First-principles data

compound	system	theory	remark	result
β-Si3N4(0001) with 6.0 NH2 and 6.0 NH per nm²	C atom (in C4H8O; bonded to 2 H and 2 C; one of 2 alike) of reacted butanal (turned into C4H10NO (with NH2 from the slab, on Si)), coverage 0.67 per nm²	PBEsol ΔSCF on r2SCAN+rVV10 geometries	not checked against measurements; other products may be lower	core-level C 1s binding-energy shift (relative to C bonded to 2 H and 2 C in gaseous butanal, 1.52 and 1.52 Å from its heavy neighbours) -1.63 eV
the reaction BHOC(CF3)(CHC(CF3)(O))* → BOC(CF3)(CHC(CF3)(O))* + H* on Cu(111)	-	harmonic transition-state theory on r2SCAN+rVV10//rev-vdW-DF2	the same calculation in rev-vdW-DF2 missed its lab check on barriers	log10 kf(200 °C) in s⁻¹ 6.2; log10 kf(300 °C) in s⁻¹ 7.6; log10 kf(400 °C) in s⁻¹ 8.6; 300 °C reverse rate constant per site at unit coverages, log10(k/s⁻¹) 9.6
H3PO4-promoted Si–N hydrolysis of the silicon nitride model cluster Si(OH)3-NHSiH3 in water	3 additional explicit H₂O, etchant at 1 mol L⁻¹, associative reaction path	LC-ωPBE-D3(BJ)/SMD//B3LYP-D4	this method missed its lab check; ωB97M-V's Si-N barriers are far below those from measured etch rates	largest free energy barrier at 25 °C measured from the reactants or any preceding minimum 41.6 kJ mol⁻¹; log10 of the Eyring rate constant per bond (s⁻¹) at 25 °C and 1 M etchant 5.5
monoclinic HfO2	defect pair of a N substitutional on O and a F substitutional on O (N_O–F_O), charge -1, spin 1/2, on the O site with 4 Hf at a mean 2.20 Å and the O site with 3 Hf at a mean 2.08 Å, about C1 symmetry, nucleus: Hf with 7 O at 2.04 to 2.24 Å, 3.53 Å from the atom with the most spin	r2SCAN on HSE06 geometries	hardly checked against measurements for such a metal; the orbital term is left out, and may be large; the isotropic part lacks core polarization	¹⁷⁷Hf isotropic hyperfine parameter a_iso 8.83 MHz; dipolar ¹⁷⁷Hf hyperfine coupling constant T (A∥ = a_iso + 2T) -0.34 MHz